Calculated properties

formula & case & theory & remark & result \\
\hline
gas-phase reaction Al(CH3CH(CH3)O)(CH3)2 + SiH3OH → Al(CH3CH(CH3)O)(OSiH3)(CH3) + CH4 & second reactant: a molecular model of a lone silanol, in its smallest model; surface modeled: silica & transition-state theory with Eckart tunneling on PBE0-D3(BJ)//ωB97X-D3(BJ) & not checked against measurements; overstated, as the saddle lies below the reactants & log10 k_HPL at 100 °C (k in cm³/molecule/s) -12.5; log10 k_HPL at 200 °C (k in cm³/molecule/s) -13.2; log10 k_HPL at 300 °C (k in cm³/molecule/s) -13.6; log10 k_HPL at 400 °C (k in cm³/molecule/s) -13.9 \\
OH-terminated α-cristobalite SiO₂(101) with 4.9 single Si-OH groups per nm² & band of the bend of CH bonded to two C and Hf (the 4th highest in wavenumber of 5 such; 2 modes per cell) at the reacting site before the step O-Hf(C5H5)(NMe2)2* → O-HfH(C5H5)(NMe2)* + MeN=CH2 (earlier: HfCp(NMe2)3 binds at O-H and loses NMe2 as HNMe2), supercell cross-section 1.6 nm² & DFT-PBEsol & not checked against measurements & surface-normal component of the infrared intensity per cell 0.2 km/mol \\
monoclinic P21/c phase of Hf₀.₅Zr₀.₅O₂ with 3.12% uncompensated vacancies on the O sublattice & Hf₁₆Zr₁₆O₆₂ SQS supercell, one configuration, matched to the polar phase's (111) plane at +2% biaxial strain, own lowest-energy orientation & r²SCAN+rVV10 & not checked against measurements & shortest pseudocubic lattice parameter 4.948 Å; intermediate-length cell edge in the pseudocubic setting 5.100 Å; longest cell edge in the pseudocubic setting 5.319 Å \\
CH2CCHCCH adsorbed on Al-terminated RuAl(100) & - & detailed balance with unit sticking on optB88-vdW//rev-vdW-DF2 & the same calculation in rev-vdW-DF2 missed its lab check on binding energies & lg(k_des/s⁻¹) at T = 200 °C -10.5; lg(k_des/s⁻¹) at T = 300 °C -5.1; lg(k_des/s⁻¹) at T = 400 °C -1.4 \\